Calculated properties

InAu2SbBi2 [R3m, No. 160], (11-20) face, 4.7 Å film | BLYP (remark: doubtful: the gap is so narrow that the bands may be crossed or inverted) | calculated band gap 0.10 eV
ZrTi2Te6 [P-31m, No. 162] | vdW-DF3-opt2 | calculated band gap 0.00 eV
Ta2VO6 [Cm, No. 8] | PBEsol+DMFT | calculated band gap 1.81 eV
MnBiO4, (110) film, about 8 Å thick (on the ordered crystal's own axes), with Se for the outermost O | hybrid DFT (HSE06) | calculated band gap 0.00 eV
ScPd5Zn4 [P4/mmm], (101) surface, 9.3 Å film | DFT (LDA) | calculated band gap 0.00 eV
VIr2Al8 [Immm, No. 71], (0 0 1) face, 5.5 Å film | hybrid DFT (HSE06) | calculated band gap 0.00 eV
WRh [Pmma] | rev-vdW-DF2 | calculated band gap 0.00 eV [measured: WRh (phase not stated): band gap = 0 eV (a metal, no gap)]
CoTeBr [Pmmn, No. 59], ultrathin sheet, 1 layer | hybrid DFT (HSE06) | calculated band gap 0.00 eV
BaPd2Sb2 [P4/nmm], (100) surface, 9.4 Å film | hybrid DFT (HSE06) | calculated band gap 0.00 eV
MgAg3, (0001) thin film, about 7 Å thick, with Cu for the outermost Ag | hybrid DFT (HSE06) | calculated band gap 0.00 eV
RbMgSb [P4/nmm, No. 129], (1 0 0) face, 21.8 Å film | HSEsol+SOC | calculated band gap 1.34 eV
CaAuZn2 [Cmcm, No. 63], (0 1 0) face, 9.9 Å film | HSEsol | calculated band gap 0.00 eV
Ga2TeS [P-3m1], sheet, 1 layer | DFT (LDA) | calculated band gap 0.81 eV
Rb2CdZn2S4 [C2/m], (010) surface, 3.9 Å film | hybrid DFT (HSE06) | calculated band gap 3.62 eV
Sr4Au2N [I4/mmm, No. 139], (1 0 0) face, 7.6 Å film | HISS | calculated band gap 0.00 eV
Co2Ni2Cu [P-3m1], (10-10) surface, 4.3 Å film | optPBE-vdW | calculated band gap 0.00 eV